crystal & case & theory & remark & result \\
\hline
tetragonal PbTiO3:F (F_O at a head-to-tail 90° DW, wall plane (101)) & defect of charge +1 located at (0.5, 0, 0.5) in the paraelectric parent cell, one per 89 Å² of wall area & LDA on r2SCAN+rVV10 geometries & not checked against measurements; the periodic cell distorts the wall's potential step; uncorrected for its images' field, which can attract the wall & trapping energy of the defect at the domain wall, positive if attractive 0.077 eV; absolute energy difference between the two domains 0.003 eV \\
a vacancy of O at the 180° domain wall on (110) in polar orthorhombic (Pca21) Hf0.5Zr0.5O2 & with the tetragonal pattern reversed and the polar layers in register, cations ordered in planes that alternate along c, charge 0, defect at (0.25, 0.25, 0.25) of the non-polar parent's cell, 4-fold O site, one defect per 74 Å² of wall & r2SCAN+rVV10 & not checked against measurements & trapping energy of the defect at the domain wall, positive if attractive 0.039 eV; absolute energy difference between the two domains 0.030 eV \\
substitutional Sc on the Al site with a paired N vacancy at the 180° domain boundary on the (10-10) plane in wurtzite AlN & zigzag IDB*, q = +1, defect sites (0.333, 0.667, 0) and (0.333, 0.667, 0.5) in the nonpolar parent cell, 1 defect per 93 Å² & LDA on r2SCAN+rVV10 geometries & not checked against measurements; uncorrected for its images' field, which can attract the wall & trapping energy of the defect at the domain wall, positive if attractive 0.246 eV; absolute energy difference between the two domains 0.195 eV \\
Sc in place of Ga paired with Sc in place of Ga at the 180° domain wall on (10-10) in wurtzite GaN & the zigzag inversion boundary IDB*, charge 0, defect at (0.333, 0.667, 0) and (-0.667, -0.333, 0) of the non-polar parent's cell, one defect per 99 Å² of wall & PBEsol on r2SCAN+rVV10 geometries & not checked against measurements & trapping energy of the defect at the domain wall, positive if attractive 0.115 eV; absolute energy difference between the two domains 0.001 eV \\
Pb in place of Hf at the 180° domain wall on (010) in polar orthorhombic (Pca21) Hf0.5Zr0.5O2 & with the tetragonal pattern reversed and the polar layers in register, which is locally Pbca, cations ordered in planes that alternate along c, charge 0, defect at (0, 0, 0) of the non-polar parent's cell, one defect per 53 Å² of wall & HSE06 on r2SCAN+rVV10 geometries & not checked against measurements & trapping energy of the defect at the domain wall, positive if attractive 0.013 eV; absolute energy difference between the two domains 0.002 eV \\
Sr in place of Hf at the 180° domain wall on (100) in polar orthorhombic (Pca21) HfO2 & with the tetragonal pattern reversed and the polar layers in register, charge -2, defect at (0, 0, 0) of the non-polar parent's cell, one defect per 51 Å² of wall & r2SCAN on r2SCAN+rVV10 geometries & not checked against measurements; uncorrected for its images' field, which can attract the wall & trapping energy of the defect at the domain wall, positive if attractive 0.332 eV; absolute energy difference between the two domains 0.004 eV \\
H-doped 180° (010) domain wall (H on the O site) in the polar orthorhombic Pca2_1 phase of Hf0.5Zr0.5O2 & with the tetragonal pattern reversed and the polar layers in register, which is locally Pbca, cations ordered in planes that alternate along c, charge +1, defect at (0.25, 0.75, 0.25) of the non-polar parent's cell, 3-fold O site, one defect per 53 Å² of wall & r2SCAN on r2SCAN+rVV10 geometries & not checked against measurements; uncorrected for its images' field, which can attract the wall & trapping energy of the defect at the domain wall, positive if attractive 0.004 eV; absolute energy difference between the two domains 0.000 eV \\
Al in place of Hf at the 180° domain wall on (010) in polar orthorhombic (Pca21) Hf0.5Zr0.5O2 & with the tetragonal pattern kept and the polar layers in register, cations ordered in planes that alternate along c, charge -1, defect at (0, 0, 0) of the non-polar parent's cell, one defect per 53 Å² of wall & r2SCAN on r2SCAN+rVV10 geometries & not checked against measurements; the wall slides freely from some places; the wall is held partway through a step, so it depends on the defects' spacing; uncorrected for its images' field, which can attract the wall & trapping energy of the defect at the domain wall, positive if attractive 0.357 eV \\